Simulation summary

1. Cd3S2Se [Imm2]: Stillinger-Weber (force field) V/N 25.8 Å³ per atom
2. CdZn4S4Se [R3m, #160], (11-20)-oriented surface, 7.8 Å thin film: DFT (PBEsol) VBM depth below vacuum 5.95 eV
3. SbBN2 [P-3m1, #164], oxygen dopant on a nitrogen site (O_N) (next to 3 Sb), 1 of 16 replaced: rev-vdW-DF2 unit-cell parameter a 2.851 angstrom, unit-cell parameter c 15.75 angstrom, average nearest-neighbor distance at the 3-coordinate dopant site 2.091 angstrom, lattice volume change on a per-atom basis -1.304 %
4. Fe3Co [Cmmm, #65], (010)-oriented surface, 8.1 Å thin film: DFT-LDA work function 5.15 eV
5. HfTaC2 [R-3m, #166], (10-10)-oriented surface, 3.7 Å thin film: DFT (PBEsol) computed VBM–CBM gap 0.00 eV
6. Cu2Al3 [I4/mmm, #139], (101)-oriented surface, 5.4 Å thin film: DFT (PBEsol) average DOS within approximately ±0.2 eV of the Fermi level 0.482 states/eV per atom
7. Ge2N2O [Cmc21, #36], (010)-oriented surface, 11.7 Å thin film: WC conduction band minimum below the vacuum level 4.80 eV
8. Li3PS2Se2 [C2, #5], neutral vacancy on the lithium sublattice (V_Li) (site 1 of 2), 32-atom supercell: HSE06@PBE computed max. energy gap near EF 1.944 eV, computed occupied-unoccupied gap 1.041 eV, total magnetization of the cell 1 μB, max. atomic spin moment ms 0.168 μB
9. GaAlAs2 [P1, #1], magnesium dopant on an aluminum site (Mg_Al) (site 1 of 3), 1 of 6 replaced: DFT (PBE) (remark: doubtful) substitution energy 0.79 eV
10. 3C-SiC [F-43m], neutral C interstitial, 54-atom cell: PBE+D3 (remark: doubtful) total magnetization of the cell 0.000 μB
11. GaAlNAs [P3m1, #156], (11-20)-oriented surface, 7.1 Å thin film: DFT (PBEsol) E_surf 0.17 J/m2
12. GeSb2Te4, sheet: DFT (PBEsol) (remark: doubtful) conduction band minimum below the vacuum level 4.91 eV
13. TiPtSi2, (010) film, about 13 Å thick (on the ordered crystal's own axes): DFT-LDA work function 4.98 eV
14. IrPtRh4Co6 [P1, #1]: DFT (PBEsol) average DOS within approximately ±0.4 eV of the Fermi level 1.269 states/eV per atom, DOS spin polarization near EF -5.91 %, max. atomic spin moment ms 1.869 μB, ΔE_mix vs. Cm IrRh2Co3 and Cm PtRh2Co3 4.027 meV/atom
15. rock-salt AgCl [Fm-3m], (001) surface, 8.2 Å film: MACE-MPA-0+D3(BJ) (machine-learned potential) E_surf 0.37 J/m2
16. R8 Si [R-3, #148], (11-20)-oriented surface, H-capped slab of thickness 16.4 Å: DFT-LDA VBM depth below vacuum 4.46 eV